ZnBi₂O₆ in Pnnm, No. 58 by AM05 (remark: doubtful: it includes the strain energy of another functional's geometry) => formation energy -0.87 eV/atom
SiO₂ in Cc, No. 9 by WC => computed band gap 5.76 eV; vs experiment: SiO2 (amorphous, fused silica): band gap = 8.9 eV
Ni₃Co in P6₃/mmc, No. 194 by MS-B86bl (remark: doubtful: the cells may be in different spin or electronic states, so their differences needn't come from the stated change) => density of states within about 0.2 eV of the Fermi level 1.004 states/eV per atom, spin polarisation near the Fermi level -70.85 %, largest spin moment on one atom 1.939 μB; vs experiment: Ni3Co (Fm-3m): ordered moment = 1.9 μB (for Co, neutron diffraction)
Zr₄N₄BrClI₂ in Aem2, No. 39 by PET-OMat-S+D3(BJ) (machine-learned potential) => shear modulus (Hill average) 21.90 GPa, Young's modulus (Hill average) 54.69 GPa, highest zone-centre vibration of the computed cell 749.0 cm⁻¹, energy relative to the Fmm2 order -4.052 meV/atom, Poisson's ratio (Hill average) 0.249